Computed values

When Mg solute atom at an Ru lattice site near the I1 SF on (0001) of Ru [P63/mmc] is calculated with PBEsol on r2SCAN geometries (remark: not checked against measurements; the reference site may not be converged), the segregation energy at the site closest to the fault plane (negative = bound) is -0.349 eV.
We ran PBEsol on r2SCAN geometries on substitutional O on the C sublattice at an anti-phase boundary on (110) in SiC [F-43m] (after sliding sideways from the ideal structure, charge 0) (remark: not checked against measurements) and found that its segregation energy at the site closest to the fault plane (negative = bound) is -1.123 eV.